DFT results

Q: What does r2SCAN give for the (001) surface of reidite (ZrSiO4) (I41/a) (ending in 2 O over ZrSi)?
A: The specific surface energy is 1.15 J m-2.

Task: estimate the r²SCAN with HSE06 band edges result for Mg vacancy in Na4MgTeO6 (C2) (in the growth that favours it most).
Answer: energy of defect formation with the Fermi level at the gap centre 2.77 eV

Q: What does r²SCAN+rVV10 with HSE06 band edges give for lithium incorporated on the magnesium sublattice in orthorhombic MgHg2S3 (Imm2) (in the growth that favours it most)?
A: The formation energy in the +1 charge state with the Fermi level at the valence band maximum is 0.41 eV and the formation energy in the -1 charge state with the Fermi level at the valence band maximum is 1.07 eV.

Q: What does r²SCAN+rVV10 with HSE06 band edges give for fluorine incorporated on the tellurium sublattice in monoclinic Zn3Te2Se (Cc) (site 4a at 0.38 0.08 0.14)?
A: The (+/−) level relative to the valence band maximum is 1.35 eV and the (+/−) level's depth below the conduction band minimum is 0.88 eV.

Q: What does r²SCAN with HSE06 band edges give for antimony incorporated on the tin sublattice in orthorhombic Mg2SnS4 (Pnma) (in the growth that favours it most)?
A: The formation energy in the +1 charge state with the Fermi level at the valence band maximum is -0.95 eV, the formation energy in the 0 charge state with the Fermi level at the valence band maximum is 0.97 eV and the formation energy in the -1 charge state with the Fermi level at the valence band maximum is 3.23 eV.

Task: estimate the r2SCAN result for orthorhombic Cu2MoO4 (001) (Fddd) (terminated by Cu over 2 O).
Answer: perpendicular relaxation of the outermost copper atoms away from the slab's central plane -0.09 Å

Q: What does r²SCAN+U give for orthorhombic Mn2HfWO8 (010) (Cmmm) (terminated by 2 O over Mn2HfWO4)?
A: The specific surface energy is 0.36 J m-2.

Q: What does HSE06 give for the fluorine–oxygen complex (F_i–O_C) in 4H-SiC?
A: The binding energy of the complex for p-type limit, E_F = E_v (energy cost of separating the pair) is 1.12 eV, the binding energy of the complex for E_F = E_v + E_g/2 (energy cost of separating the pair) is 2.99 eV, the binding energy of the complex for n-type limit, E_F = E_c (energy cost of separating the pair) is 1.44 eV and the binding energy of the complex for neutral defects (energy cost of separating the pair) is 4.58 eV.

Q: What does r2SCAN give for monoclinic Ba2Nb6O15(TeO3)2 (001) (C2/m) (terminated by a half layer of O over Ba, from the bulk band edges)?
A: The electron affinity is 3.12 eV.

Q: What does r2SCAN give for rhombohedral MgHfO3 (11-20) (R3c) (terminated by O over 2 O)?
A: The perpendicular relaxation of the outermost oxygen atoms away from the slab's central plane is -0.09 Å.

Task: estimate the r2SCAN result for the (101) surface of SrMgAsF (P4/nmm) (ending in Sr over MgF, from the bulk band edges).
Answer: electron affinity 1.25 eV

Task: estimate the r²SCAN+rVV10 result for monoclinic RhV2Te6 (C2/m).
Answer: exfoliation energy 23.6 meV/Å^2, E_exf per atom 94 meV atom⁻¹, monolayer density of states at the Fermi level 0.27 per eV per atom, work function W of the 2D sheet 4.84 eV and out-of-plane distance between a layer's outermost nuclei 3.70 Å

Q: What does r²SCAN+rVV10 with HSE06 band edges give for indium incorporated on the tin sublattice in triclinic CaSn2F6 (P-1) (site 2i at 0.49 0.24 0.13, in the growth that favours it most)?
A: The formation energy in the +1 charge state with the Fermi level at the valence band maximum is -0.41 eV, the formation energy in the 0 charge state with the Fermi level at the valence band maximum is 1.13 eV and the formation energy in the -1 charge state with the Fermi level at the valence band maximum is 2.90 eV.

Q: What does r2SCAN give for a neutral silver vacancy defect in tetragonal Ag2AlBS4 (I-4) (site 2c at 0 0.5 0.25, Ag-rich)?
A: The ΔE_f is 0.91 eV.

Q: What does r²SCAN with HSE06 band edges give for fluorine incorporated on the selenium sublattice in orthorhombic CdZn4Se4S (Imm2) (site 4d at 0 0.3 0.27, in the growth that favours it most)?
A: The formation energy in the +1 charge state with the Fermi level at the valence band maximum is -0.15 eV and the formation energy in the -1 charge state with the Fermi level at the valence band maximum is 3.90 eV.

Q: What does r2SCAN give for the (100) surface of Sc3CoC4 (Immm) (ending in Sc3CoC4 over Sc3CoC4)?
A: The perpendicular relaxation of the outermost carbon atoms away from the slab's central plane is -0.19 Å, the perpendicular relaxation of the outermost scandium atoms away from the slab's central plane is -0.01 Å and the perpendicular relaxation of the outermost cobalt atoms away from the slab's central plane is -0.26 Å.

Q: What does r2SCAN give for the (010) surface of Rb3AuPb4 (Pmmn) (ending in half a plane of Rb over Pb, from the bulk band edges) (remark: The ionisation energy lies outside the usual range, so it may be wrong)?
A: The electron affinity is 0.93 eV.

Q: What does r²SCAN+rVV10 give for rock-salt YSb (110) (Fm-3m) (terminated by a half layer of YSb over YSb)?
A: The direction-averaged surface stress (tensile positive) is 0.7 N/m.

Q: What does r²SCAN+rVV10 give for Si2Te (Cmcm)?
A: The exfoliation energy is 20.0 meV/Å^2, the E_exf per atom is 51 meV atom⁻¹, the work function W of the 2D sheet is 4.15 eV, the out-of-plane distance between a layer's outermost nuclei is 7.26 Å and the d_interlayer (bulk) is 10.21 Å.

Task: estimate the r²SCAN+rVV10 with HSE06 band edges result for tetragonal Zn3BeTe4 (I-42m).
Answer: p-type pinning level above the valence band edge -0.68 eV and n-type doping limit (E_CBM − E_F) 1.02 eV

Task: estimate the r²SCAN+U+rVV10 result for MnIBr4 (C2/c).
Answer: DOS at E_F with SOC 0.42 per eV per atom

Q: What does HSE06 give for Sn on Ga's site in RuGa2 (Fddd)?
A: The (+/0) level relative to the valence band maximum is 0.58 eV and the donor ionization energy (+/0) is 0.00 eV.

Q: What does r2SCAN give for tetragonal Ca3Pd2Ag (103) (P4/mmm) (terminated by Ca3Pd2Ag over Ca3Pd2Ag)?
A: The perpendicular relaxation of the outermost palladium atoms away from the slab's central plane is -0.38 Å and the perpendicular relaxation of the outermost silver atoms away from the slab's central plane is -0.04 Å.

Task: estimate the r2SCAN result for the hydrogen–carbon complex (H_i–C_As) in zinc-blende GaAs (F-43m).
Answer: binding energy of the complex for C_As (q = -1) + H_i (q = +1) → (C_As–H_i) (q = 0) (energy cost of separating the pair) 1.37 eV

Task: estimate the r²SCAN+rVV10 with HSE06 band edges result for silver on the indium site in tetragonal AgIn5Se8 (P-42m) (site 1b at 0.5 0.5 0.5, in the growth that favours it most) (remark: further charges may be stable).
Answer: formation energy in the -2 charge state with the Fermi level at the valence band maximum 1.90 eV

Q: What does HSE06 give for monoclinic C4H4CdN4O6 (100) (P21/c) (terminated by a half layer of O over N, O, O, O, H, H, a half layer of O and H, from the bulk band edges)?
A: The E_vac − E_VBM is 8.64 eV.

Task: estimate the HSE06 result for the (10-11) surface of Mg3N2 (R-3c) (ending in half a plane of Mg over N, Mg and Mg, from the bulk band edges).
Answer: E_vac − E_VBM 4.94 eV

Q: What does r2SCAN give for orthorhombic La2Sc2O5 (011) (Imma) (terminated by a half layer of Sc over O)?
A: The perpendicular relaxation of the outermost scandium atoms away from the slab's central plane is -0.26 Å.

Q: What does r2SCAN give for cubic NdIrSi (110) (P213) (terminated by a half layer of Nd over NdIrSi)?
A: The perpendicular relaxation of the outermost neodymium atoms away from the slab's central plane is -0.38 Å.

Q: What does r2SCAN give for the (001) surface of V2Rh3Ir3 (Amm2) (ending in 2 Ir over VIr and, on the other side, ending in 2 Rh over VRh)?
A: The surface energy averaged over both terminations is 2.80 J m-2 and the mean direction-averaged surface stress (tensile positive) is 2.1 N/m.

Task: estimate the r2SCAN result for tetragonal Cu2O (112) (I41/amd) (terminated by Cu over O).
Answer: perpendicular relaxation of the outermost copper atoms away from the slab's central plane -0.56 Å

Q: What does r²SCAN with HSE06 band edges give for niobium incorporated on the molybdenum sublattice in tetragonal Sr2MgMoO6?
A: The luminescence band width at 300 K for capture of an electron by the defect with charge 0 is 0.61 eV.